Computed values

The 12 O atoms (those within 4 Å of the defect) at interstitial H (charge -1; as H on metal; nearest metals Ga at 1.7 Å, Zn at 1.8 Å, Zn at 2.6 Å, In at 3.0 Å and Ga at 3.1 Å) in non-crystalline InGaZnO4 formed by cooling at 270 kelvin per picosecond was studied in r²SCAN (remark: not checked against measurements; a learned potential made the glass; usually not the lowest form at this charge; without the cell's charged background, about 0.2 eV higher per unit of positive charge), where its initial-state contribution to the mean oxygen 1s binding-energy shift from the same atoms in the absence of the defect equals -0.16 eV.